With N12, we obtain for a Ta_Ti⁰ center in trigonal Sr3TaTi2O9 (P-3m1) (vs. pure elements, 45 atoms/cell) (remark: doubtful: it includes the strain energy of another functional's geometry) a formation enthalpy of 1.16 eV.

With r2SCAN meta-GGA, we obtain for a v_Se⁰ center (next to 3 Sc) in rhombohedral ScGeSbSe4 (R3m) (vs. pure elements, 28 atoms/cell) (remark: doubtful: it includes the strain energy of another functional's geometry) a formation enthalpy of 4.02 eV.

With optB86b-vdW, we obtain for a Mg_Bi⁰ center in cubic Mg4Bi3 (I-43d) (bismuth-rich, 28 atoms/cell) (remark: doubtful: it includes the strain energy of another functional's geometry) a formation enthalpy of 0.89 eV.

Calculations on a v_S⁰ center (site 2 of 5) in trigonal HfTi4S10 (P-3m1) (vs. pure elements, 60 atoms/cell) with PET-OMAD-S+D3(BJ) (machine-learned potential) yield a formation enthalpy of 3.03 eV.

With HSE06 hybrid DFT, we obtain for a Pd_Ir⁰ center (4-fold site) in tetragonal Y2Ir3PdGa4 (P-4m2) (vs. pure elements, 30 atoms/cell) (remark: doubtful: it includes the strain energy of another functional's geometry) a formation enthalpy of -0.29 eV.

With r²SCAN+D3(BJ), we obtain for a v_Mg⁰ center in orthorhombic SrMg2WN4 (Pmn21) (vs. pure elements, 32 atoms/cell) a formation enthalpy of 6.48 eV.

With DFT (PBEsol), we obtain for a v_S⁰ center (site 2 of 4) in a sheet of Hf4ZrS8Te2 (vs. pure elements, 30 atoms/cell) a formation enthalpy of 3.51 eV.

With rev-vdW-DF2, we obtain for a neutral S vacancy in Mo2SSe2Te (P3m1) (24-atom cell, from the pure elements) a formation enthalpy of 3.65 eV.

Calculations on a v_Al⁰ center in rhombohedral AlSnS2 (R-3m) (vs. pure elements, 28 atoms/cell) with DFT (PBEsol) yield a formation enthalpy of 3.43 eV.

Calculations on a neutral Ar interstitial in MgZr2Al (P4/mmm) (36-atom cell, from the pure elements) with TM (remark: doubtful: it includes the strain energy of another functional's geometry) yield a formation enthalpy of 5.24 eV.

Calculations on a v_Zr⁰ center (site 2 of 3) in monoclinic Zr6NbMoC8 (C2/m) (vs. pure elements, 48 atoms/cell) with DFT (PBEsol) yield a formation enthalpy of 9.27 eV.

Calculations on a v_F⁰ center (site 2 of 3) in orthorhombic K3Ag2F7 (Ccce) (vs. pure elements, 24 atoms/cell) with r2SCAN meta-GGA (remark: doubtful) yield a formation enthalpy of 2.80 eV.